DFT results

Crystal & Space group & Case & Method & Result \\
\hline
Lu2ZrO5 & C2/c & temperature: 300 & Boltzmann equation in r2SCAN & r2SCAN BTE lattice thermal conductivity at 300 K, averaged over x, y and z 5.67 W/mK; lattice thermal conductivity along the least conductive direction at 300 K (BTE, r2SCAN) 5.36 W/mK; max/min LTC anisotropy at 300 K (DFT-r2SCAN + BTE) 1.12; r2SCAN average phonon linewidth-to-frequency ratio at 300 K 2.1 %; ratio of coherence conductivity κ$_{c}$ to total lattice thermal conductivity κ$_{L}$ at 300 K (BTE with the r2SCAN functional) 6.32 % \\
CdGaPS & P3m1, no. 156 & temperature: 300 & Boltzmann equation in r2SCAN & r2SCAN BTE lattice thermal conductivity at 300 K, averaged over x, y and z 20.09 W/mK; lowest directional κ$_{L}$ at 300 K (r2SCAN) 18.0 W/mK; max/min LTC anisotropy at 300 K (DFT-r2SCAN + BTE) 1.19; mean phonon Γ/ω at 300 K (r2SCAN BTE) 0.80 %; ratio of coherence conductivity κ$_{c}$ to total lattice thermal conductivity κ$_{L}$ at 300 K (BTE with the r2SCAN functional) 0.00 % \\
Cd$_{5}$Te$_{4}$S & I$\bar{4}$, no. 82 & temperature: 300 & Boltzmann equation in r2SCAN+rVV10 & r2SCAN BTE lattice thermal conductivity at 300 K, averaged over x, y and z 3.55 W/mK; lattice thermal conductivity along the least conductive direction at 300 K (BTE, r2SCAN) 3.15 W/mK; max/min LTC anisotropy at 300 K (DFT-r2SCAN + BTE) 1.19; mean fractional phonon linewidth ⟨Γ/ω⟩ at T = 300 K from vdW-corrected r²SCAN 2.7 % \\
magnesium indium sulfide Mg$_{3}$In$_{2}$S$_{6}$ & C2/m, no. 12 & temperature: 300, grain: 20 & Boltzmann equation in r2SCAN & r2SCAN BTE lattice thermal conductivity at 300 K, averaged over x, y and z 1.79 W/mK; lattice thermal conductivity along the least conductive direction at 300 K (BTE, r2SCAN) 1.49 W/mK; max/min LTC anisotropy at 300 K (DFT-r2SCAN + BTE) 1.45; mean phonon Γ/ω at 300 K (r2SCAN BTE) 4.98 %; ratio of coherence conductivity κ$_{c}$ to total lattice thermal conductivity κ$_{L}$ at 300 K (BTE with the r2SCAN functional) 20.10 %; average lattice thermal conductivity at 300 K for a grain size of 20 nm (r2SCAN) 1.07 W/mK \\